According to PBEsol, orthorhombic ordered Mg₁.₅Cd₀.₅NI in Cmm2 (uniaxially strained by +2.4% along [010]) has a volume of 22.3 Å³/atom. According to PBE+D3, monoclinic Ga₃LuO₆ in Cm has a volume of 12.0 Å³/atom.